First-principles data

monoclinic HfO<sub>2</sub>, niobium-vacancy pair (NbHf–VO), on the O site with 4 Hf neighbours at a mean 2.20 Å, net spin 1 μB at charge -2 and 2 μB at charge -3, in a metastable form at charge -3 / DFT (r2SCAN) (remark: one charge would lose its carrier to a band; such barriers missed their lab check, and real ones can be far lower) / classical electron trapping barrier from configuration-coordinate potential energy curves, defect charge -2 before capture: 0.33 eV